Relaxed structures from a DFT study of C on S's site beside C on S's site across the layer in free-standing monolayer 2H-MoS2

They can include metastable forms and reference structures, such as a clean host or a free molecule. Learned potentials proposed many of the starting structures, and made any amorphous part.

A slab (C2Mo36S70), relaxed in HSE06:
108
Lattice="18.902 0 0 -9.451 16.3696 0 0 0 19" pbc="T T F"
S -1.575 10.009 7.95
S 1.575 10.009 7.949
S -3.145 12.729 7.95
S 0 12.732 7.95
S 3.145 12.729 7.949
S -1.57 15.457 7.95
S 1.57 15.457 7.949
S 3.155 1.802 7.952
S 6.307 1.813 7.952
S 9.451 1.818 7.951
S 12.595 1.813 7.95
S 15.748 1.803 7.95
S 4.717 4.542 7.959
S 7.874 4.547 7.952
S 11.028 4.547 7.951
S 14.185 4.542 7.958
S -1.563 4.558 7.951
S 1.563 4.558 7.952
S -3.149 7.284 7.951
S 0 7.292 7.952
S 3.149 7.284 7.952
S 6.3 7.274 7.952
S 9.451 7.275 7.952
S 12.602 7.274 7.952
S -4.725 10.004 7.952
S 4.725 10.004 7.951
S 7.877 10.005 7.952
S 11.026 10.005 7.952
S -6.292 12.729 7.952
S 6.293 12.728 7.951
S 9.451 12.742 7.959
S -7.859 15.465 7.952
S -4.711 15.451 7.953
S 4.711 15.451 7.951
S 7.86 15.465 7.951
C 0.001 1.818 8.638
Mo 0 0.002 9.502
Mo -1.573 2.727 9.501
Mo 1.573 2.727 9.502
Mo 4.73 2.712 9.501
Mo 7.877 2.727 9.499
Mo 11.025 2.727 9.498
Mo 14.172 2.713 9.499
Mo -3.139 5.468 9.5
Mo 0 5.475 9.501
Mo 3.139 5.468 9.501
Mo 6.298 5.455 9.499
Mo 9.451 5.456 9.498
Mo 12.604 5.455 9.499
Mo -4.725 8.186 9.499
Mo -1.577 8.195 9.5
Mo 1.577 8.195 9.5
Mo 4.725 8.186 9.499
Mo 7.875 8.185 9.499
Mo 11.027 8.185 9.499
Mo -6.299 10.912 9.5
Mo -3.149 10.914 9.5
Mo 0 10.916 9.499
Mo 3.149 10.914 9.499
Mo 6.299 10.912 9.499
Mo 9.451 10.916 9.499
Mo -7.86 13.645 9.501
Mo -4.717 13.634 9.5
Mo -1.573 13.64 9.499
Mo 1.573 13.64 9.499
Mo 4.717 13.634 9.499
Mo 7.86 13.645 9.5
Mo -6.285 16.36 9.502
Mo -3.14 16.366 9.5
Mo 0 16.368 9.499
Mo 3.141 16.366 9.499
Mo 6.285 16.36 9.5
C 0 1.818 10.364
S 6.309 1.813 11.048
S 9.452 1.818 11.047
S 12.594 1.813 11.047
S 15.747 1.803 11.05
S 4.718 4.543 11.042
S 7.875 4.547 11.046
S 11.028 4.547 11.046
S 14.184 4.542 11.041
S -3.149 7.284 11.048
S 0 7.293 11.048
S 3.149 7.285 11.048
S 6.3 7.274 11.047
S 9.451 7.275 11.045
S 12.602 7.274 11.046
S -4.725 10.003 11.047
S -1.575 10.01 11.049
S 1.575 10.01 11.049
S 4.725 10.004 11.047
S 7.877 10.005 11.046
S 11.025 10.005 11.047
S -6.292 12.728 11.049
S -3.145 12.729 11.049
S 0 12.732 11.048
S 3.145 12.729 11.048
S 6.292 12.728 11.048
S 9.451 12.741 11.041
S -4.71 15.451 11.049
S -1.569 15.457 11.049
S 1.57 15.457 11.048
S 4.71 15.451 11.047
S 7.859 15.464 11.05
S 3.155 1.803 11.051
S -1.564 4.559 11.05
S 1.563 4.559 11.051
S -7.859 15.464 11.051

A slab (C2Mo36S70, net moment 2 μB), relaxed in HSE06:
108
Lattice="18.902 0 0 -9.451 16.3696 0 0 0 19" pbc="T T F"
S -1.566 4.567 7.932
S 1.566 4.567 7.933
S -6.3 12.727 7.95
S 6.3 12.727 7.95
S -7.873 15.458 7.936
S 7.874 15.459 7.937
S 3.137 1.812 7.956
S 6.301 1.816 7.952
S 9.451 1.817 7.952
S 12.602 1.817 7.951
S 15.767 1.812 7.955
S 4.717 4.546 7.957
S 7.874 4.544 7.953
S 11.028 4.544 7.953
S 14.185 4.546 7.956
S -3.151 7.286 7.951
S 0 7.285 7.955
S 3.151 7.286 7.952
S 6.3 7.272 7.953
S 9.451 7.271 7.953
S 12.602 7.272 7.953
S -4.725 10.005 7.952
S -1.575 10.01 7.951
S 1.575 10.01 7.951
S 4.726 10.005 7.952
S 7.875 9.998 7.952
S 11.027 9.998 7.952
S -3.149 12.732 7.951
S 0 12.735 7.952
S 3.15 12.732 7.951
S 9.451 12.725 7.954
S -4.723 15.454 7.953
S -1.575 15.46 7.952
S 1.575 15.46 7.952
S 4.723 15.454 7.953
C 0 1.803 8.671
Mo 6.301 0 9.5
Mo 9.451 -0.001 9.5
Mo 12.601 0 9.5
Mo 4.723 2.718 9.501
Mo 7.876 2.725 9.501
Mo 11.027 2.725 9.5
Mo 14.18 2.718 9.5
Mo -1.574 2.779 9.501
Mo 1.575 2.778 9.5
Mo -3.146 5.471 9.5
Mo 0 5.461 9.5
Mo 3.146 5.471 9.501
Mo 6.297 5.453 9.501
Mo 9.451 5.453 9.5
Mo 12.605 5.453 9.5
Mo -4.726 8.188 9.5
Mo -1.577 8.194 9.5
Mo 1.578 8.194 9.5
Mo 4.727 8.188 9.5
Mo 7.875 8.18 9.5
Mo 11.027 8.18 9.5
Mo -6.3 10.911 9.5
Mo -3.15 10.915 9.5
Mo 0 10.918 9.5
Mo 3.151 10.915 9.5
Mo 6.301 10.911 9.5
Mo 9.451 10.907 9.5
Mo -4.726 13.636 9.5
Mo -1.575 13.642 9.5
Mo 1.576 13.642 9.5
Mo 4.727 13.637 9.5
Mo 7.874 13.634 9.499
Mo 11.028 13.633 9.499
Mo 9.452 16.349 9.5
Mo -6.3 16.354 9.5
Mo 6.301 16.354 9.5
C 0 1.803 10.329
S 3.136 1.811 11.045
S 6.301 1.816 11.049
S 9.452 1.817 11.048
S 12.602 1.816 11.049
S 15.766 1.811 11.045
S 4.717 4.545 11.044
S 7.874 4.544 11.048
S 11.028 4.544 11.048
S 14.185 4.546 11.044
S -3.151 7.286 11.049
S 0 7.285 11.045
S 3.151 7.286 11.049
S 6.3 7.272 11.048
S 9.451 7.271 11.048
S 12.603 7.272 11.048
S -4.726 10.005 11.048
S -1.575 10.01 11.049
S 1.575 10.01 11.049
S 4.726 10.005 11.048
S 7.875 9.999 11.048
S 11.027 9.999 11.048
S -6.3 12.727 11.05
S -3.15 12.732 11.049
S 0 12.735 11.048
S 3.15 12.732 11.049
S 6.301 12.728 11.05
S 9.451 12.725 11.045
S -4.723 15.454 11.047
S -1.575 15.46 11.048
S 1.576 15.46 11.048
S 4.724 15.454 11.047
S -1.566 4.567 11.068
S 1.566 4.567 11.068
S -7.873 15.458 11.063
S 7.874 15.458 11.063

A slab (C2Mo36S70, charge +2), relaxed in HSE06:
108
Lattice="18.902 0 0 -9.451 16.3696 0 0 0 19" pbc="T T F"
S 9.451 1.816 7.948
S -1.568 4.58 7.925
S 1.57 4.582 7.925
S 9.451 7.268 7.947
S 12.598 7.273 7.948
S -4.727 10.003 7.946
S -1.574 10.011 7.948
S 1.576 10.011 7.949
S 4.728 10.003 7.949
S 7.876 9.996 7.949
S 11.026 9.996 7.947
S -6.296 12.721 7.949
S -3.144 12.727 7.948
S 0.001 12.732 7.949
S -4.704 15.444 7.947
S 4.705 15.443 7.948
S -7.855 15.457 7.944
S 7.854 15.456 7.944
S 3.129 1.809 7.969
S 6.303 1.818 7.956
S 12.599 1.817 7.956
S 15.774 1.808 7.97
S 7.876 4.543 7.952
S 11.026 4.543 7.951
S 14.181 4.549 7.953
S 4.723 4.55 7.955
S -3.154 7.292 7.954
S 0.001 7.285 7.957
S 3.156 7.292 7.957
S 6.305 7.273 7.951
S 3.145 12.727 7.95
S 6.296 12.72 7.952
S 9.451 12.725 7.951
S -1.57 15.459 7.951
S 1.571 15.458 7.951
C 0.002 1.792 8.656
Mo 6.305 -0.001 9.5
Mo 9.451 0.001 9.501
Mo 12.597 -0.001 9.501
Mo 4.71 2.713 9.5
Mo 7.881 2.725 9.501
Mo 11.021 2.725 9.501
Mo 14.193 2.713 9.5
Mo -1.545 2.811 9.499
Mo 1.546 2.812 9.498
Mo 0.001 5.449 9.5
Mo -3.154 5.467 9.499
Mo 3.156 5.467 9.501
Mo 6.298 5.455 9.501
Mo 9.452 5.454 9.5
Mo 12.605 5.454 9.499
Mo -1.578 8.198 9.499
Mo 1.579 8.198 9.501
Mo 4.733 8.189 9.501
Mo 7.88 8.179 9.5
Mo 11.023 8.179 9.498
Mo 14.17 8.189 9.498
Mo -3.151 10.912 9.498
Mo 0 10.916 9.501
Mo 3.152 10.912 9.501
Mo 6.301 10.906 9.5
Mo 9.451 10.908 9.498
Mo 12.602 10.906 9.497
Mo -7.87 13.638 9.497
Mo -4.722 13.631 9.498
Mo -1.571 13.639 9.5
Mo 1.572 13.639 9.501
Mo 4.722 13.631 9.5
Mo 7.871 13.637 9.498
Mo -6.275 16.343 9.498
Mo 6.276 16.343 9.499
Mo 9.45 16.356 9.498
C 0.001 1.791 10.341
S 3.127 1.808 11.029
S 6.303 1.818 11.045
S 12.6 1.818 11.045
S 15.775 1.808 11.029
S 4.723 4.549 11.048
S 11.027 4.544 11.049
S 14.181 4.55 11.046
S -3.155 7.292 11.043
S 0 7.284 11.044
S 3.156 7.292 11.046
S 12.598 7.274 11.048
S -4.728 10.003 11.049
S 7.878 9.997 11.049
S 11.026 9.997 11.047
S -6.297 12.721 11.045
S -3.145 12.727 11.049
S 6.298 12.721 11.047
S 9.452 12.725 11.044
S 9.451 1.816 11.054
S 7.877 4.544 11.05
S -1.569 4.581 11.073
S 1.569 4.58 11.075
S 6.306 7.273 11.051
S 9.452 7.27 11.051
S -1.576 10.011 11.051
S 1.575 10.011 11.053
S 4.729 10.003 11.053
S 0 12.732 11.052
S 3.145 12.727 11.052
S -4.706 15.443 11.05
S 4.706 15.443 11.052
S -7.855 15.456 11.051
S -1.571 15.458 11.05
S 1.572 15.458 11.051
S 7.856 15.455 11.052

A slab (C2Mo36S70, charge -1, net moment 1 μB), relaxed in r2SCAN+rVV10:
108
Lattice="19.0338 0 0 -9.5169 16.4837 0 0 0 19" pbc="T T F"
S 3.168 1.827 7.935
S 6.347 1.826 7.943
S 9.516 1.828 7.946
S 12.686 1.826 7.941
S 15.867 1.826 7.932
S -1.579 4.576 7.934
S 1.58 4.576 7.935
S 7.929 4.576 7.947
S 11.104 4.577 7.945
S -3.169 7.33 7.942
S 0 7.326 7.948
S 3.169 7.33 7.944
S 6.342 7.325 7.947
S 9.517 7.325 7.947
S 12.692 7.325 7.945
S -4.756 10.074 7.946
S -1.585 10.075 7.945
S 1.585 10.074 7.945
S 4.756 10.073 7.946
S 7.93 10.075 7.945
S 11.104 10.075 7.945
S -6.339 12.82 7.942
S -3.17 12.82 7.945
S 0 12.82 7.945
S 3.169 12.819 7.943
S 6.339 12.82 7.941
S -7.929 15.574 7.934
S -4.757 15.567 7.948
S -1.585 15.565 7.945
S 1.584 15.565 7.943
S 4.757 15.566 7.945
S 7.93 15.574 7.932
S 4.752 4.575 7.954
S 14.282 4.575 7.951
S 9.517 12.827 7.951
C 0 1.831 8.658
Mo 3.172 0 9.501
Mo 15.862 0 9.498
Mo 4.764 2.734 9.502
Mo 7.93 2.743 9.501
Mo 11.104 2.743 9.5
Mo 14.27 2.734 9.498
Mo 1.598 2.754 9.501
Mo 17.435 2.753 9.5
Mo -3.164 5.504 9.5
Mo 0 5.493 9.501
Mo 3.164 5.504 9.502
Mo 6.343 5.493 9.502
Mo 9.517 5.492 9.501
Mo 12.691 5.493 9.5
Mo -4.755 8.242 9.501
Mo -1.587 8.245 9.501
Mo 1.587 8.245 9.502
Mo 4.755 8.242 9.502
Mo 7.929 8.243 9.501
Mo 11.105 8.243 9.5
Mo -6.342 10.991 9.5
Mo -3.17 10.99 9.501
Mo 0 10.99 9.502
Mo 3.169 10.99 9.501
Mo 6.342 10.991 9.5
Mo 9.517 10.99 9.5
Mo -7.918 13.737 9.5
Mo -4.755 13.733 9.501
Mo -1.585 13.735 9.501
Mo 1.585 13.735 9.5
Mo 4.755 13.733 9.499
Mo 7.917 13.738 9.499
Mo -3.168 16.482 9.502
Mo 0 16.48 9.501
Mo 3.168 16.482 9.499
Mo 9.517 16.469 9.5
C 0 1.831 10.343
S 14.282 4.574 11.048
S 9.516 12.828 11.048
S 3.166 1.826 11.068
S 6.348 1.826 11.06
S 9.518 1.828 11.055
S 12.687 1.826 11.057
S 15.866 1.826 11.065
S -1.58 4.575 11.067
S 1.579 4.575 11.068
S 4.752 4.575 11.051
S 7.93 4.576 11.056
S 11.105 4.576 11.055
S -3.17 7.329 11.059
S 0 7.326 11.055
S 3.169 7.33 11.06
S 6.343 7.325 11.056
S 9.517 7.326 11.054
S 12.692 7.325 11.055
S -4.757 10.074 11.056
S -1.585 10.075 11.058
S 1.585 10.075 11.058
S 4.757 10.075 11.056
S 7.93 10.076 11.055
S 11.104 10.075 11.055
S -6.34 12.82 11.059
S -3.17 12.82 11.058
S 0 12.82 11.057
S 3.17 12.821 11.056
S 6.339 12.821 11.057
S -7.93 15.574 11.067
S -4.758 15.567 11.055
S -1.584 15.565 11.058
S 1.586 15.565 11.056
S 4.758 15.567 11.052
S 7.929 15.574 11.065

A slab (C2Mo36S70, charge -1, net moment 1 μB), relaxed in HSE06:
108
Lattice="18.902 0 0 -9.451 16.3696 0 0 0 19" pbc="T T F"
S 3.147 1.814 7.942
S 12.599 1.814 7.949
S 15.756 1.814 7.939
S -1.569 4.546 7.941
S 1.57 4.546 7.942
S 6.296 12.731 7.949
S -7.873 15.465 7.941
S 7.874 15.465 7.94
S 6.303 1.814 7.951
S 9.451 1.816 7.954
S 4.72 4.544 7.961
S 7.874 4.545 7.954
S 11.027 4.545 7.953
S 14.182 4.544 7.959
S -3.147 7.28 7.95
S 0 7.275 7.956
S 3.148 7.279 7.951
S 6.299 7.275 7.954
S 9.451 7.275 7.955
S 12.604 7.275 7.954
S -4.723 10.005 7.954
S -1.574 10.005 7.953
S 1.574 10.005 7.953
S 4.724 10.004 7.954
S 7.875 10.005 7.954
S 11.027 10.006 7.954
S -6.295 12.732 7.951
S -3.148 12.732 7.953
S 0 12.731 7.954
S 3.148 12.731 7.952
S 9.452 12.738 7.96
S -4.725 15.46 7.956
S -1.575 15.458 7.953
S 1.574 15.458 7.952
S 4.725 15.46 7.954
C 0.001 1.819 8.661
Mo 3.149 0.001 9.501
Mo 6.305 -0.001 9.501
Mo 12.598 -0.001 9.499
Mo 15.754 0.001 9.499
Mo 1.588 2.736 9.501
Mo 4.731 2.716 9.502
Mo 7.875 2.725 9.501
Mo 11.027 2.725 9.5
Mo 14.171 2.716 9.499
Mo 17.314 2.736 9.499
Mo -3.143 5.467 9.5
Mo 0 5.454 9.501
Mo 3.143 5.467 9.501
Mo 6.3 5.456 9.501
Mo 9.451 5.454 9.501
Mo 12.602 5.456 9.5
Mo -4.722 8.186 9.501
Mo -1.576 8.188 9.501
Mo 1.576 8.188 9.501
Mo 4.723 8.186 9.501
Mo 7.874 8.186 9.501
Mo 11.028 8.186 9.501
Mo -6.298 10.915 9.501
Mo -3.148 10.914 9.501
Mo 0 10.914 9.501
Mo 3.148 10.914 9.501
Mo 6.298 10.915 9.5
Mo 9.451 10.914 9.5
Mo -7.863 13.642 9.501
Mo -4.723 13.638 9.501
Mo -1.574 13.641 9.501
Mo 1.574 13.641 9.5
Mo 4.723 13.638 9.499
Mo 7.863 13.642 9.499
Mo 0 16.366 9.5
Mo 9.451 16.354 9.5
C 0 1.818 10.339
S 9.452 1.816 11.047
S 12.599 1.814 11.049
S 4.72 4.544 11.042
S 7.875 4.545 11.048
S 11.028 4.545 11.047
S 14.182 4.543 11.04
S 0 7.275 11.046
S 6.299 7.275 11.048
S 9.451 7.275 11.046
S 12.604 7.274 11.047
S -4.724 10.004 11.048
S -1.574 10.005 11.049
S 1.574 10.005 11.049
S 4.724 10.005 11.047
S 7.875 10.006 11.047
S 11.027 10.005 11.047
S -3.148 12.732 11.05
S 0.001 12.732 11.048
S 3.149 12.732 11.048
S 6.296 12.732 11.05
S 9.451 12.738 11.04
S -4.725 15.46 11.046
S -1.574 15.458 11.049
S 1.575 15.458 11.048
S 4.726 15.46 11.044
S 3.147 1.814 11.061
S 6.303 1.814 11.051
S 15.755 1.814 11.058
S -1.57 4.546 11.059
S 1.569 4.546 11.06
S -3.148 7.279 11.051
S 3.148 7.28 11.051
S -6.296 12.732 11.051
S -7.874 15.465 11.06
S 7.873 15.465 11.058

A slab (C2Mo36S70, charge -2), relaxed in r2SCAN+rVV10:
108
Lattice="19.0338 0 0 -9.5169 16.4837 0 0 0 19" pbc="T T F"
S 3.161 1.838 7.927
S 6.344 1.825 7.941
S 9.517 1.826 7.947
S 12.689 1.825 7.939
S 15.873 1.838 7.925
S -1.586 4.565 7.926
S 1.587 4.565 7.927
S 7.929 4.574 7.947
S 11.104 4.574 7.946
S -3.167 7.328 7.941
S 3.167 7.327 7.941
S 6.341 7.326 7.947
S 9.517 7.325 7.949
S 12.693 7.326 7.946
S -4.754 10.075 7.947
S -1.584 10.071 7.946
S 1.583 10.071 7.946
S 4.754 10.074 7.947
S 7.928 10.075 7.946
S 11.106 10.075 7.946
S -6.34 12.823 7.941
S -3.172 12.822 7.946
S 0 12.819 7.946
S 3.172 12.822 7.945
S 6.34 12.823 7.939
S -7.942 15.574 7.927
S -4.77 15.574 7.95
S -1.589 15.565 7.946
S 1.588 15.565 7.945
S 4.771 15.574 7.948
S 7.943 15.574 7.925
S 4.755 4.576 7.954
S 14.279 4.576 7.953
S 0 7.311 7.95
S 9.517 12.824 7.952
C -0.001 1.832 8.673
Mo 3.156 0.009 9.501
Mo 6.344 -0.001 9.501
Mo 12.69 -0.001 9.499
Mo 15.878 0.009 9.499
Mo 4.767 2.738 9.502
Mo 7.929 2.74 9.501
Mo 11.105 2.74 9.5
Mo 14.267 2.737 9.499
Mo 1.602 2.757 9.5
Mo 17.43 2.757 9.5
Mo -3.169 5.505 9.5
Mo 0 5.474 9.501
Mo 3.169 5.505 9.502
Mo 6.345 5.494 9.502
Mo 9.517 5.49 9.501
Mo 12.689 5.494 9.5
Mo -4.752 8.242 9.501
Mo -1.586 8.24 9.501
Mo 1.586 8.24 9.502
Mo 4.752 8.242 9.501
Mo 7.927 8.243 9.501
Mo 11.107 8.243 9.501
Mo -6.34 10.993 9.501
Mo -3.168 10.991 9.501
Mo 0 10.988 9.501
Mo 3.168 10.99 9.501
Mo 6.34 10.993 9.5
Mo 9.517 10.988 9.5
Mo -7.919 13.732 9.5
Mo -4.759 13.736 9.501
Mo -1.586 13.735 9.501
Mo 1.586 13.735 9.501
Mo 4.759 13.736 9.5
Mo 7.919 13.733 9.499
Mo 0 16.478 9.501
Mo 9.516 16.465 9.5
C -0.001 1.832 10.326
S 4.755 4.576 11.049
S 14.279 4.575 11.047
S 9.516 12.824 11.047
S 3.16 1.838 11.075
S 6.344 1.825 11.062
S 9.517 1.826 11.055
S 12.69 1.825 11.06
S 15.872 1.837 11.073
S -1.587 4.564 11.075
S 1.586 4.564 11.075
S 7.93 4.574 11.056
S 11.105 4.574 11.055
S -3.167 7.327 11.061
S 0 7.31 11.052
S 3.167 7.327 11.062
S 6.341 7.326 11.056
S 9.517 7.325 11.053
S 12.693 7.326 11.055
S -4.755 10.075 11.055
S -1.584 10.071 11.057
S 1.584 10.071 11.057
S 4.755 10.075 11.055
S 7.928 10.076 11.055
S 11.105 10.076 11.055
S -6.341 12.823 11.061
S -3.172 12.822 11.057
S 0 12.82 11.056
S 3.172 12.823 11.056
S 6.34 12.824 11.06
S -7.943 15.574 11.074
S -4.771 15.574 11.052
S -1.588 15.565 11.057
S 1.589 15.566 11.056
S 4.771 15.574 11.05
S 7.942 15.574 11.073

A slab (C2Mo36S70, charge -2), relaxed in HSE06:
108
Lattice="18.902 0 0 -9.451 16.3696 0 0 0 19" pbc="T T F"
S 3.141 1.827 7.934
S 6.301 1.814 7.949
S 12.601 1.814 7.948
S 15.761 1.827 7.932
S -1.577 4.535 7.933
S 1.578 4.535 7.934
S -3.146 7.278 7.949
S 3.146 7.277 7.949
S -6.296 12.734 7.949
S 6.296 12.734 7.948
S -7.887 15.464 7.934
S 7.888 15.464 7.932
S 9.451 1.814 7.955
S 4.723 4.546 7.963
S 7.875 4.544 7.955
S 11.027 4.544 7.954
S 14.179 4.546 7.961
S 0 7.26 7.959
S 6.297 7.276 7.955
S 9.451 7.275 7.957
S 12.605 7.276 7.954
S -4.721 10.006 7.955
S -1.573 10.002 7.954
S 1.573 10.002 7.954
S 4.722 10.005 7.955
S 7.873 10.006 7.954
S 11.029 10.006 7.955
S -3.15 12.735 7.954
S 0 12.732 7.955
S 3.15 12.734 7.953
S 9.451 12.734 7.961
S -4.739 15.468 7.959
S -1.578 15.459 7.954
S 1.577 15.459 7.953
S 4.739 15.468 7.957
C 0 1.819 8.686
Mo 3.133 0.01 9.501
Mo 6.3 0.001 9.501
Mo 12.602 0.001 9.5
Mo 15.769 0.01 9.499
Mo 1.596 2.74 9.501
Mo 4.736 2.721 9.502
Mo 7.874 2.722 9.501
Mo 11.028 2.722 9.5
Mo 14.167 2.72 9.499
Mo 17.306 2.74 9.5
Mo 0 5.436 9.501
Mo -3.148 5.469 9.5
Mo 3.149 5.469 9.501
Mo 6.303 5.457 9.502
Mo 9.451 5.453 9.501
Mo 12.6 5.457 9.5
Mo -4.72 8.186 9.501
Mo -1.575 8.184 9.501
Mo 1.576 8.183 9.501
Mo 4.72 8.186 9.501
Mo 7.873 8.186 9.501
Mo 11.029 8.186 9.501
Mo -6.296 10.917 9.501
Mo -3.146 10.915 9.501
Mo 0 10.913 9.501
Mo 3.147 10.915 9.501
Mo 6.297 10.917 9.5
Mo 9.451 10.911 9.501
Mo -7.864 13.636 9.5
Mo -4.727 13.642 9.501
Mo -1.575 13.641 9.501
Mo 1.575 13.641 9.501
Mo 4.727 13.641 9.5
Mo 7.864 13.636 9.5
Mo 9.451 16.346 9.5
Mo 0 16.365 9.501
C 0 1.819 10.313
S 9.452 1.814 11.047
S 4.723 4.546 11.04
S 7.875 4.544 11.047
S 11.028 4.543 11.047
S 14.179 4.545 11.039
S 0 7.259 11.043
S 6.298 7.276 11.048
S 9.451 7.275 11.045
S 12.605 7.276 11.047
S -4.722 10.006 11.047
S -1.573 10.002 11.048
S 1.573 10.002 11.048
S 4.722 10.006 11.047
S 7.873 10.006 11.047
S 11.029 10.006 11.047
S -3.15 12.735 11.049
S 0 12.732 11.047
S 3.151 12.735 11.047
S 9.451 12.735 11.039
S -4.739 15.468 11.043
S -1.577 15.459 11.048
S 1.578 15.459 11.047
S 4.74 15.468 11.041
S 3.141 1.827 11.068
S 6.301 1.814 11.053
S 12.602 1.814 11.052
S 15.761 1.826 11.066
S -1.578 4.534 11.067
S 1.577 4.535 11.068
S -3.146 7.277 11.053
S 3.146 7.278 11.053
S -6.297 12.734 11.053
S 6.297 12.735 11.052
S -7.888 15.464 11.067
S 7.887 15.464 11.066

A slab (C2Mo36S70, charge +2), relaxed in rev-vdW-DF2:
108
Lattice="19.0201 0 0 -9.5101 16.4719 0 0 0 19" pbc="T T F"
S 3.152 1.821 7.941
S 6.346 1.829 7.936
S 9.511 1.826 7.925
S 12.676 1.83 7.936
S 15.867 1.821 7.941
S -1.58 4.603 7.913
S 1.578 4.601 7.916
S 4.753 4.576 7.937
S 7.924 4.573 7.931
S 11.096 4.573 7.931
S 14.267 4.576 7.936
S -3.172 7.336 7.936
S -0.001 7.33 7.934
S 3.171 7.337 7.937
S 6.344 7.321 7.93
S 9.51 7.315 7.927
S 12.675 7.321 7.93
S -4.757 10.066 7.928
S -1.586 10.075 7.927
S 1.586 10.076 7.928
S 4.757 10.067 7.928
S 7.924 10.062 7.93
S 11.096 10.062 7.929
S -6.336 12.804 7.931
S -3.163 12.81 7.929
S 0 12.811 7.927
S 3.164 12.811 7.929
S 6.337 12.805 7.931
S 9.51 12.806 7.934
S -4.74 15.543 7.929
S 4.74 15.544 7.929
S -7.907 15.555 7.924
S -1.582 15.556 7.929
S 1.583 15.556 7.93
S 7.908 15.558 7.927
C -0.003 1.81 8.64
Mo 6.345 0.001 9.5
Mo 9.51 0 9.5
Mo 12.676 0.001 9.5
Mo 4.74 2.726 9.5
Mo 7.935 2.741 9.5
Mo 11.087 2.742 9.501
Mo 14.279 2.728 9.501
Mo -1.57 2.802 9.5
Mo 1.571 2.799 9.5
Mo -3.171 5.499 9.5
Mo -0.002 5.489 9.5
Mo 3.169 5.499 9.5
Mo 6.339 5.493 9.5
Mo 9.51 5.489 9.5
Mo 12.681 5.493 9.501
Mo 4.758 8.241 9.5
Mo 7.931 8.232 9.5
Mo 11.089 8.232 9.5
Mo 14.26 8.241 9.5
Mo -1.586 8.251 9.5
Mo 1.586 8.252 9.5
Mo -6.339 10.977 9.5
Mo -3.173 10.982 9.5
Mo 0 10.985 9.5
Mo 3.173 10.982 9.5
Mo 6.339 10.978 9.5
Mo 9.51 10.976 9.5
Mo -7.918 13.726 9.499
Mo -4.753 13.717 9.499
Mo -1.58 13.726 9.5
Mo 1.58 13.727 9.5
Mo 4.753 13.718 9.5
Mo 7.919 13.728 9.5
Mo -6.323 16.454 9.499
Mo 6.321 16.455 9.5
Mo 9.513 16.456 9.5
C -0.002 1.81 10.36
S 3.152 1.82 11.058
S 6.345 1.829 11.064
S 9.511 1.826 11.075
S 12.675 1.83 11.066
S 15.868 1.821 11.059
S -1.58 4.603 11.087
S 1.578 4.601 11.085
S 4.752 4.575 11.063
S 7.924 4.573 11.069
S 11.096 4.573 11.07
S 14.267 4.577 11.065
S -3.172 7.336 11.065
S -0.001 7.33 11.066
S 3.171 7.336 11.064
S 6.344 7.321 11.07
S 9.51 7.315 11.073
S 12.675 7.321 11.071
S -4.757 10.066 11.072
S -1.586 10.076 11.073
S 1.586 10.076 11.073
S 4.757 10.067 11.072
S 7.924 10.062 11.071
S 11.096 10.062 11.07
S -6.336 12.804 11.068
S -3.164 12.81 11.071
S 0 12.811 11.073
S 3.164 12.811 11.071
S 6.337 12.805 11.069
S 9.511 12.806 11.065
S -4.74 15.543 11.07
S 4.74 15.544 11.072
S -7.906 15.555 11.074
S -1.582 15.556 11.071
S 1.583 15.556 11.071
S 7.908 15.558 11.073
